First-principles data

[PBEsol] Zr6CN2 in P-31m, (10-10) surface, 19.6 Å film: N(E) within ~0.2 eV of E_F = 0.978 states/eV per atom
[PBEsol] Y2Ni3B6 in Cmmm, (010) surface, 8.6 Å film: WF = 3.23 eV
[PBEsol] trigonal Ca2NiC2 in P-3m1: calculated VBM–CBM gap = 0.00 eV
[r2SCAN] VPt3S2Se6, rhodium-for-platinum substitution (site 3 of 3) in a sheet, 16.7% Rh doping: total magnetization of the cell = 1 Bohr magnetons, maximum site-projected spin moment = 1.167 Bohr magnetons
[HSE06] tetragonal YZr2Ga9 in P4/mmm, neutral zirconium-site vacancy, calculated in a cell of 24 atoms (remark: doubtful): N(E) within ~0.4 eV of E_F = 0.310 states/eV per atom
[HSE06] orthorhombic SrAg2InGa(010) surface in Imm2, film thickness 8.9 Å (remark: doubtful: it includes the strain energy of another functional's geometry): γ_surf = 0.73 J/m^2
[r2SCAN] Ru2RhNi2Al5 in P4mm, (110) surface, 4.2 Å film: nearest-neighbor distance averaged over all atoms = 2.477 angstrom, z_max − z_min of the slab's atomic positions = 2.255 angstrom, min. internuclear distance = 2.426 angstrom
[r2SCAN] hexagonal BaNi2Al9 in P6/mmm, copper-for-nickel substitution, sublattice concentration 1/4: lattice parameter a = 7.941 angstrom, unit cell dimension c = 3.957 angstrom, mean distance between the dopant and its 9 nearest neighbours = 2.506 angstrom, relative change in volume per atom = 0.941 %